Computed values

Calculations on PtCoMnMg in P-42m (-1% biaxial strain in the (100) plane) with HSE06 (remark: doubtful: the cells may be in different spin or electronic states, so their differences needn't come from the stated change) yield a spin polarisation near the Fermi level of -35.08 %, an energy relative to the unstrained cell of 0.582 meV/atom and a mean in-plane stress, positive in tension of 0.024 GPa.

Calculations on TlFe5 in P4/mmm with PBEsol yield a spin polarisation near the Fermi level of -20.90 %, a largest spin moment on one atom of 2.440 μB and an orbital moment of the most magnetic element of 0.060 μB.

Calculations on VInF6 in Fm-3m (on the lattice of LuVF6) with r2SCAN yield a spin polarisation near the Fermi level of 100 % and a largest spin moment on one atom of 1.896 μB.

Calculations on VNb2WSe8 in Pmm2 with rVV10 (remark: doubtful) yield a spin polarisation near the Fermi level of -11.93 %.

With LDA, we obtain for HgRhF6 in R-3 (remark: doubtful: the smearing may have much effect on the result) a spin polarisation near the Fermi level of -80.40 % and a largest spin moment on one atom of 0.545 μB.

Calculations on ReTa4S10 in Cm (on the lattice of Ta4ReSe10) with r2SCAN+rVV10 yield a spin polarisation near the Fermi level of -24.66 %.

Calculations on CoCd4 in Ibam with PBEsol yield a spin polarisation near the Fermi level of -27.82 %.

With r2SCAN, we obtain for Mn3Cr5Fe3Si5 in R3m (-3% biaxial strain in the (0001) plane) (remark: doubtful) a spin polarisation near the Fermi level of -83.74 %, a largest spin moment on one atom of 3.034 μB, an energy relative to the unstrained cell of -105.3 meV/atom and a mean in-plane stress, positive in tension of -11.69 GPa.

With mBEEF, we obtain for WRe2S4Se2 in P-6m2 (remark: doubtful) a spin polarisation near the Fermi level of 23.71 % and a largest spin moment on one atom of 0.447 μB.

Calculations on Cr2Co3 in I4/mmm (at 20 GPa) with r2SCAN (remark: doubtful) yield a spin polarisation near the Fermi level of -17.26 %.

Calculations on In3Gd3Si in Imm2 with mBEEF yield a spin polarisation near the Fermi level of 5.77 % and a largest spin moment on one atom of 7.119 μB.

With MS1, we obtain for Cu2CeCd in P63/mmc (remark: doubtful) a spin polarisation near the Fermi level of 41.35 %.